triclinic CaZrGeO5 (P-1, triclinic) by r2SCAN -> electronic permittivity 3.64, ionic permittivity 12.3, refractive index 1.91, birefringence 0.094, reflectance below the gap 0.097, electronic polarisability 11.9 Å³ per formula unit
tetragonal CaCu4Al8 (I4/mmm, tetragonal) by r2SCAN -> mean on site force constant (Ca) 105 N/m, mean on site force constant (Cu) 95 N/m, mean on site force constant (Al) 114 N/m
rhombohedral Sr2CaV2O8 (R-3m, rhombohedral), hole carriers by HSE06 with spin–orbit coupling -> highest power factor over relaxation time (300 K) 23 ×10¹⁰ W/(m K² s), highest power factor over relaxation time (600 K) 40 ×10¹⁰ W/(m K² s), highest power factor over relaxation time (900 K) 44 ×10¹⁰ W/(m K² s)
tetragonal YB4 (P4/mbm, tetragonal), hole carriers by r²SCAN with spin–orbit coupling (remark: The undoped crystal's own electrons and holes change the coefficient by 10 μV/K or more up to 10²¹ per cm³ at 300 K, up to 10²¹ at 600 K and up to 10²¹ at 900 K, and the second set's often at heavier doping and lower temperature too. Those values hang on the overlap, and on giving electrons and holes the same relaxation time. r2SCAN can close a real gap. HSE06 gives these bands no gap) -> Seebeck coefficient at 900 K (doping 1e+18 per cm³) 2 μV/K, Seebeck coefficient at 900 K (doping 1e+19 per cm³) 2 μV/K, Seebeck coefficient at 900 K (doping 1e+20 per cm³) 3 μV/K, Seebeck coefficient at 900 K (doping 1e+21 per cm³) 11 μV/K